With r²SCAN+rVV10, we obtain for one N2 molecule in amorphous HfAl2O5 network (static, min.-energy site, 1 cell, d(center–nearest atom) = 2.12 Å in pristine glass, min. contact d(N···O) = 2.40 Å) (remark: a learned potential made the glass; for the intact gas, which may also react with the glass) a rigid-host harmonic ω_max of the guest of 2460 cm⁻¹, a rigid-host harmonic frequency ω of guest mode 2 (in descending order of frequency) of 340 cm⁻¹, a guest harm. vib. freq. (3rd highest, glass fixed) of 290 cm⁻¹, a 4th highest harmonic vibrational wavenumber of the guest in the rigid glass of 250 cm⁻¹, a 5th highest harmonic vibrational wavenumber of the guest in the rigid glass of 220 cm⁻¹ and a 6th highest harmonic vibrational wavenumber of the guest in the rigid glass of 150 cm⁻¹.
With r²SCAN+rVV10, we obtain for one N2 molecule in amorphous SiOₓ with x = 1.5 (modelled as Si44O66) (at one cell's bottleneck, in a ring of 7 Si and 7 O atoms, centred 2.27 Å from the nearest atom of the undisturbed glass, closest contact N to O 2.54 Å, at the transition state) (remark: the glass is a bond-switching model; the top is approximate, as no saddle converged) a rigid-host harmonic ω_max of the guest of 2480 cm⁻¹, a rigid-host harmonic frequency ω of guest mode 2 (in descending order of frequency) of 300 cm⁻¹, a guest harm. vib. freq. (3rd highest, glass fixed) of 280 cm⁻¹, a 4th highest harmonic vibrational wavenumber of the guest in the rigid glass of 160 cm⁻¹ and a 5th highest harmonic vibrational wavenumber of the guest in the rigid glass of 140 cm⁻¹.
With r²SCAN+rVV10, we obtain for one NH3 molecule in silicon-rich amorphous SiN:H network in which H makes up 13% of the atoms (Si52N56H16 cell) (static, min.-energy site, 1 cell, d(center–nearest atom) = 1.93 Å in pristine glass, min. contact d(N···H) = 1.88 Å) (remark: the glass is a bond-switching model; for the intact gas, which may also react with the glass) a rigid-host harmonic ω_max of the guest of 3550 cm⁻¹, a rigid-host harmonic frequency ω of guest mode 2 (in descending order of frequency) of 3510 cm⁻¹, a guest harm. vib. freq. (3rd highest, glass fixed) of 3410 cm⁻¹, a 4th highest harmonic vibrational wavenumber of the guest in the rigid glass of 1640 cm⁻¹, a 5th highest harmonic vibrational wavenumber of the guest in the rigid glass of 1610 cm⁻¹ and a 6th highest harmonic vibrational wavenumber of the guest in the rigid glass of 1080 cm⁻¹.
With r²SCAN+rVV10, we obtain for one CO2 molecule in SiO2 (amorphous, low density) (saddle point at one cell's diffusion bottleneck, centred 2.91 Å from the closest atom of the pristine glass, with a shortest contact of 2.93 Å (O–O)) (remark: the glass is a bond-switching model; one of the path's saddles is unconfirmed, so the barrier may be too low; the top is approximate, as no saddle converged) a 7th highest harmonic vibrational wavenumber of the guest in the rigid glass of 60 cm⁻¹ and a 8th highest harmonic vibrational wavenumber of the guest in the rigid glass of 50 cm⁻¹.
With r²SCAN+rVV10, we obtain for one He atom in amorphous Y2Si2O7 network (static, min.-energy site, 1 cell, d(center–nearest atom) = 2.57 Å in pristine glass, min. contact d(He···O) = 2.59 Å) (remark: a learned potential made the glass) a rigid-host harmonic ω_max of the guest of 270 cm⁻¹, a rigid-host harmonic frequency ω of guest mode 2 (in descending order of frequency) of 210 cm⁻¹ and a guest harm. vib. freq. (3rd highest, glass fixed) of 140 cm⁻¹.
With r²SCAN+rVV10, we obtain for one Kr atom in amorphous MgSiO3 (at one cell's lowest site, centred 2.33 Å from the nearest atom of the undisturbed glass, closest contact Kr to O 2.74 Å, at rest) (remark: a learned potential made the glass; bonds of the glass change) a rigid-host harmonic ω_max of the guest of 160 cm⁻¹, a rigid-host harmonic frequency ω of guest mode 2 (in descending order of frequency) of 110 cm⁻¹ and a guest harm. vib. freq. (3rd highest, glass fixed) of 70 cm⁻¹.
Calculations on one CH4 molecule in amorphous As2Se3 network (static, min.-energy site, 1 cell, d(center–nearest atom) = 3.05 Å in pristine glass, min. contact d(H···As) = 2.98 Å) with r²SCAN+rVV10 (remark: a learned potential made the glass) yield a 7th highest harmonic vibrational wavenumber of the guest in the rigid glass of 1310 cm⁻¹, a 8th highest harmonic vibrational wavenumber of the guest in the rigid glass of 1300 cm⁻¹, a 9th highest harmonic vibrational wavenumber of the guest in the rigid glass of 1300 cm⁻¹, a 10th highest harmonic vibrational wavenumber of the guest in the rigid glass of 300 cm⁻¹, a 11th highest harmonic vibrational wavenumber of the guest in the rigid glass of 220 cm⁻¹ and a 12th highest harmonic vibrational wavenumber of the guest in the rigid glass of 160 cm⁻¹.
Calculations on one CH4 molecule in amorphous GeS2 network (static, min.-energy site, 1 cell, d(center–nearest atom) = 3.13 Å in pristine glass, min. contact d(H···S) = 2.91 Å) with r²SCAN+rVV10 (remark: a learned potential made the glass) yield a 7th highest harmonic vibrational wavenumber of the guest in the rigid glass of 1310 cm⁻¹, a 8th highest harmonic vibrational wavenumber of the guest in the rigid glass of 1300 cm⁻¹, a 9th highest harmonic vibrational wavenumber of the guest in the rigid glass of 1290 cm⁻¹, a 10th highest harmonic vibrational wavenumber of the guest in the rigid glass of 260 cm⁻¹, a 11th highest harmonic vibrational wavenumber of the guest in the rigid glass of 180 cm⁻¹ and a 12th highest harmonic vibrational wavenumber of the guest in the rigid glass of 150 cm⁻¹.
Calculations on one CO2 molecule in amorphous GeSe2 network (saddle point at a single cell's diffusion bottleneck, whose center is 2.62 Å from the closest atom of the guest-free glass, closest contact d(O–Se) = 2.85 Å) with r²SCAN+rVV10 (remark: a learned potential made the glass; the top is approximate, as no saddle converged) yield a 7th highest harmonic vibrational wavenumber of the guest in the rigid glass of 90 cm⁻¹ and a 8th highest harmonic vibrational wavenumber of the guest in the rigid glass of 60 cm⁻¹.
Calculations on one N2 molecule in amorphous GeO2 network (static, min.-energy site, 1 cell, d(center–nearest atom) = 2.89 Å in pristine glass, min. contact d(N···O) = 2.94 Å) with r²SCAN+rVV10 (remark: a learned potential made the glass) yield a rigid-host harmonic ω_max of the guest of 2490 cm⁻¹, a rigid-host harmonic frequency ω of guest mode 2 (in descending order of frequency) of 120 cm⁻¹, a guest harm. vib. freq. (3rd highest, glass fixed) of 120 cm⁻¹, a 4th highest harmonic vibrational wavenumber of the guest in the rigid glass of 110 cm⁻¹ and a 5th highest harmonic vibrational wavenumber of the guest in the rigid glass of 60 cm⁻¹.
Calculations on one triplet O2 molecule in amorphous Sc2O3 network (static, min.-energy site, 1 cell, d(center–nearest atom) = 1.01 Å in pristine glass, min. contact d(O···Sc) = 2.21 Å) with r²SCAN+rVV10 (remark: a learned potential made the glass; bonds of the glass change; the search can miss sites where the gas takes an electron or reacts; the gas is partly an ion, which semilocal DFT favours; some of the gas's spin passes to the glass) yield a rigid-host harmonic ω_max of the guest of 1110 cm⁻¹, a rigid-host harmonic frequency ω of guest mode 2 (in descending order of frequency) of 380 cm⁻¹, a guest harm. vib. freq. (3rd highest, glass fixed) of 340 cm⁻¹, a 4th highest harmonic vibrational wavenumber of the guest in the rigid glass of 310 cm⁻¹, a 5th highest harmonic vibrational wavenumber of the guest in the rigid glass of 290 cm⁻¹ and a 6th highest harmonic vibrational wavenumber of the guest in the rigid glass of 220 cm⁻¹.
Calculations on one triplet O2 molecule in amorphous MgAl2O4 network (at one cell's bottleneck, in a ring of 4 Al, 1 Mg and 5 O atoms, centred 1.93 Å from the nearest atom of the undisturbed glass, closest contact O to Al 2.22 Å, at the transition state) with r²SCAN+rVV10 (remark: a learned potential made the glass; bonds of the glass change; the search can miss sites where the gas takes an electron or reacts; for the intact gas, which may also react with the glass; the gas is partly an ion, which semilocal DFT favours; some of the gas's spin passes to the glass; one of the path's saddles is unconfirmed, so the barrier may be too low; a lower path may be missing) yield a rigid-host harmonic ω_max of the guest of 1230 cm⁻¹, a rigid-host harmonic frequency ω of guest mode 2 (in descending order of frequency) of 360 cm⁻¹, a guest harm. vib. freq. (3rd highest, glass fixed) of 300 cm⁻¹, a 4th highest harmonic vibrational wavenumber of the guest in the rigid glass of 240 cm⁻¹ and a 5th highest harmonic vibrational wavenumber of the guest in the rigid glass of 240 cm⁻¹.